Simulation summary

1. O vacancy with added NH near the interface of amorphous HfO2 on amorphous In2O3, 5.4 Å into the amorphous HfO2 from interface 1: HSE06 hybrid DFT (remark: one site in one model; shallow levels aren't counted; the passivant doesn't stay bonded at the defect; includes a wider rearrangement of the stack; a more oxidized form may be more stable; its depth differs with its charge) equilibrium charge state for EF = E_VBM of a-In2O3 6 e